## alpha-Al2O3 in R-3c, Mg on Al's site, charge 0, spin 1/2, about C1 symmetry, nucleus: Al with 6 O at 1.83 to 2.05 Å, 2.05 Å from the atom with the most spin
DD-PBE0 on HSE06 geometries results
remark: the isotropic part lacks core polarization
isotropic ²⁷Al hyperfine coupling a: -9.17 MHz
axial ²⁷Al hyperfine coupling b (A∥ = a + 2b): 0.93 MHz